Simulation summary

transition-state theory on HSE06-D3(BJ)//r²SCAN+rVV10 run on a-SiO2 (4.1 OH/nm²), (cyclopentadienyl)tris(dimethylamido)hafnium adsorbed on a full inhibitor layer of bis(dimethylamino)dimethylsilane (bound by SiMe2(NMe2)2 + H* → SiC4H12N* + C2H7N; 2.1 per nm²), less one molecule per cell,, 1.45 nm² cell, gas at 10 Pa (remark: not checked against measurements; one patch of a glass that a learned potential made; the reference layer relaxed to a lower form; the slab has a lower form; with estimated vibrations) finished: log10 of the fractional coverage of physisorbed or chemisorbed intact molecules in equilibrium with the gas at 250 °C, not counting reactions = -6.9